First-principles data

Compound  System  Theory  Remark  Result
amorphous indium zinc oxide with an atomic In:Zn ratio of 2:1  O atom (bonded to 3 In and 1 Zn at 2.10 to 2.27 Å), undefected host, quenched structure no. 5  r²SCAN  such values missed their lab check; a learned potential made the glass  ¹⁷O quadrupolar coupling constant C_Q 2.65 MHz; EFG asymmetry parameter η 0.52
bare W(110)  surface W atom (bonded to H and 10 W; level with the adsorbate-free surface's top heavy atom; one of 2 alike) beside the adsorbed product of the step SiH3(NiPr2) → SiH3* + NiPr2*, coverage 0.88 per nm²  RPBE ΔSCF on r2SCAN+rVV10 geometries  its lab check passed, but had no case like this; the product may have lower forms  EB(W 4f7/2) (EF = 0, calibrated to one experimental line) 31.06 eV; W 4f7/2 binding energy shift relative to the substrate peak -0.33 eV
TiO₂-terminated (001) surface of tetragonal SrTiO₃, bare before adsorbing 2.5 HCl per nm²  removal of one surface atom as H2O(g), in-plane supercell area: 1.21 nm2  HSE06//r2SCAN+rVV10  not checked against measurements; an upper bound  E_rem, lowest value among the sites found, any ligands sourced from the surface 1.30 eV
oxygen vacancy with 2 incorporated fluorine atoms near the interface of amorphous Al₂O₃ on amorphous InGaZnO₄  6.6 angstroms inside the InGaZnO₄ (amorphous) from interface 2  HSE  one site in one model; a lower structure may be missing; not checked against measurements  Eb (positive = bound) vs. 2 isolated interstitial F atoms 6.3 Å into a-InGaZnO₄, EF at the VBM of a-InGaZnO₄ 2.09 eV; BE (positive if bound) vs. 2 separate interstitial F 6.3 Å into a-InGaZnO₄, EF at the a-InGaZnO₄ gap centre 2.09 eV